the Ti2IrGa3(11-20) surface (P6_3/mmc, #194) was studied in r²SCAN, where its surface energy equals 1.47 J/m2.
the Fe5Pt(021) surface (Cmmm, #65) was studied in r²SCAN, where its surface energy equals 2.40 J/m2.
Within r2SCAN+rVV10, Sr3GaGe3 (C2/m, #12) is found to have a formation energy of -0.65 eV/atom.
Within r²SCAN, NaSrZrSbO6 (F-43m, #216) is found to have a bulk modulus of 174 GPa.